First-principles data

Formula; Space group; Case; Theory; Remark; Result
sphalerite-type cadmium telluride; -; +2% (111) biaxial strain; DFT (PBE); -; mean in-plane stress, positive in tension 1.242 GPa
InGaO3; C2/m, no. 12; P = 4 GPa; DFT (r2SCAN); -; "longest distance from O to its first shell of neighbours 2.356 Å; change in volume -2.414 %"
ScGa2BN4; Pm, no. 6; -; GLLB-SC; -; electron effective mass 0.27 m_e
Al4SbAs3; P-43m; -; GW (G0W0@PBE); -; calculated smallest direct gap 1.290 eV
TlInP2; R3m; -2% biaxial strain in the (11-20) plane; DFT (PBE); without LO-TO splitting; highest zone-center phonon 313 cm-1
HgZnSeTe; R3m, no. 160; [0001] axis strained by -3%, remaining dimensions unchanged; MACE-MPA-0 (machine-learned potential); -; lowest optical phonon at the zone centre (negative if imaginary) 25.14 cm⁻¹
NiAs2O6; P-31m; -; WC; -; calculated band gap 0.9 eV
Heusler LaAu2In; Fm-3m; -; r2SCAN+rVV10; -; "density of states within about 0.2 eV of the Fermi level 0.442 states/eV per atom; mean Fermi velocity 7.927 10⁵ m/s"